Computed values

BeNF7 (Cmc21)
functional: HSE06
computed smallest direct gap: 5.28 eV

LuI$_{2}$Br (C2/m)
functional: HSE06
computed smallest direct gap: 3.91 eV

Li$_{4}$LuTaO$_{6}$ (Imm2)
functional: HSE06
computed smallest direct gap: 5.23 eV
mass density: 6.19 g/cm^3

ZnH(BF$_{4}$) (C2/c)
functional: HSE06+D3
computed smallest direct gap: 6.66 eV
mass density: 3.09 g/cm^3
E$_{hull}$ (compound itself excluded from the hull): 5 meV atom⁻¹